Computed values

TaSi$_{4}$C$_{4}$Sn (R3m) / LDA / density of states within about 0.2 eV of the Fermi energy: 0.345 states/eV per atom